We ran PBEsol on the band of the twist of SiH2 bonded to Cl and Ge (one mode per cell) at the reacting site before the step SiH2Cl* → SiH* + HCl(g) (at two bonded surface atoms (Ge-SiH2Cl and Ge-H)) on otherwise H-covered Si(110) (1.3 nm² cell) (remark: not checked against measurements; rough, from few k-points) and found that its IR intensity per cell summed over both in-plane directions is 11 km/mol.
When the band of the rock of CH3 bonded to Si (mixed with the motion of the slab's own bonds; antisymmetric Si-C stretch of CH3 bonded to Si; the 3rd highest in wavenumber of 3 such; one mode per cell) at the reacting site after the step O-H* + O-SiMe2(NMe2)* → (O)2SiMe2* + HNMe2 (earlier: SiMe2(NMe2)2 binds at O-H and loses NMe2 as HNMe2) on amorphous SiO2 with 4.1 OH per nm² (1.5 nm² cell) is calculated with r2SCAN+rVV10 (remark: not checked against measurements; one small patch, and a learned potential made the glass; the product may have lower forms; less sure, as it couples to atoms that were held), the absolute IR intensity A per cell (E-field perpendicular to the surface) is 0.1 km/mol.
When the band of the symmetric C-H stretch of CH2 bonded to two C (mixed with the symmetric C-H stretch of CH3 bonded to C; one mode per cell) at the reacting site after the step N-H* + Si(nPr)Cl3 → N-Si(nPr)Cl2* + HCl on β-Si3N4(0001) covered with NH2 (6.0 nm⁻²) and NH (6.0 nm⁻²) (supercell cross-section 1.5 nm²) is calculated with r2SCAN+rVV10 (remark: not checked against measurements; the product may have lower forms), the absolute IR intensity A per cell (E-field perpendicular to the surface) is 0.0 km/mol.
We ran HSE06-D3(BJ) on the band of the scissor of NH2 bonded to Al and Hf (mixed with the scissor of NH2 bonded to Al; one mode per cell) at the reacting site after the step N-H* + HfCl4 → N-HfCl3* + HCl on AlN(10-10) with all Al on-top sites singly occupied by NH2 and all N on-top sites by H (supercell cross-section 0.9 nm²) (remark: not checked against measurements; the product may have lower forms) and found that its absolute IR intensity A per cell (E-field perpendicular to the surface) is 7.1 km/mol.
When the band of the O-H stretch of weakly hydrogen-bonded OH bonded to Hf (the higher in wavenumber of 2 such; one mode per cell) at the reacting site after the step O-H* + HfI4 → O-HfI3* + HI on HfO2(-111) (monoclinic, hydroxylated, terminal OH 2.3/nm², bridging OH 2.3/nm²) (supercell cross-section 1.3 nm²) is calculated with PBEsol (remark: not checked against measurements; the product may have lower forms; rough, from few k-points), the IR intensity per cell summed over both in-plane directions is 140 km/mol.
We ran r2SCAN+rVV10 on the band of the bend of OH bonded to three Al (the higher in wavenumber of 2 such; one mode per cell) on amorphous Al2O3 surface model (OH coverage = 7.2 nm⁻²) (supercell cross-section 1.1 nm²) (remark: not checked against measurements; one small patch, and a learned potential made the glass) and found that its absolute IR intensity A per cell (E-field perpendicular to the surface) is 0.0 km/mol.
When the band of the bend of OH bonded to three In (the higher in wavenumber of 2 such; 3 modes per cell) at the reacting site before the step O-H* + HfCl4 → O-HfCl3* + HCl on In2O3(111) (bixbyite, hydroxylated, 3.4 bridging OH/nm²) (supercell cross-section 1.8 nm²) is calculated with PBEsol (remark: not checked against measurements), the absolute IR intensity A per cell (E-field perpendicular to the surface) is 0.4 km/mol.